Computed values

crystal	symmetry	theory	reflectance (450 nm) [%]	reflectance (550 nm) [%]	reflectance (633 nm) [%]	reflectance (650 nm) [%]
Ag3GeF6	Pnnm	r²SCAN	17	12	8	8
TlLa2Ge2	P4/mbm	r²SCAN	50	51	54	54
LaRuZnGa2	P4/mmm	r²SCAN	42	43	41	41
RuLuGe	Pnma	r²SCAN	45	48	49	50
Cu2V3	I4/mmm	r²SCAN	57	58	58	58
Ba2IrPdZn6	Fm-3m	r²SCAN	44	35	36	36
Nb3TaZr	Cmcm	r²SCAN	51	46	57	61
Ti5Ge2Sb2	Cmce	r²SCAN	44	42	44	45
Ga3IrY2	P63/mmc	r²SCAN	48	50	49	49
GaNb6Ge	Pm-3	r²SCAN	53	57	57	56
NiPS	Pmn21	r²SCAN	47	41	36	36
ScCu2Zn5	Immm	r²SCAN	59	59	64	64
ZnPd2Mg3Y3	P-62m	r²SCAN	57	63	63	63
CuZrP	P4/nmm	r²SCAN	46	49	51	51
NiY2As	Amm2	r²SCAN	42	47	45	44
Y2Mg2Ru	I4/mmm	r²SCAN	58	59	60	61
Ca2Pt3In	R-3m	r²SCAN	54	62	68	69
Al3ZnCa3Ge2	P-62m	r²SCAN	57	58	59	60
Cu2NiGe	I4/mmm	r²SCAN	55	60	66	68
GaMg2La	Cmcm	r²SCAN	66	64	64	65
SnGa2Mg8	C2/m	r²SCAN	77	75	72	71
ZrSc2S3	P63/mmc	r²SCAN	46	61	67	67
RhNiBaAs2	I-4m2	r²SCAN	35	33	38	40
Pd3RhSi2	Pmc21	r²SCAN	47	50	51	52
IrNiCa2N2	P42/mnm	r²SCAN	34	41	46	48
Pd6La2Ge	C2/m	r²SCAN	46	47	53	54
Ru2La2Si	C2/c	r²SCAN	54	55	54	54
AlFeV2	I4/mmm	r²SCAN	56	52	54	55
AlNi3	P63/mmc	r²SCAN	59	65	68	69
Bi3GaBa	Pmn21	r2SCAN+rVV10	51	50	50	51
CuTi3O	Cmcm	r²SCAN	52	53	57	57
beta-Nb2C	-	r²SCAN	49	53	54	53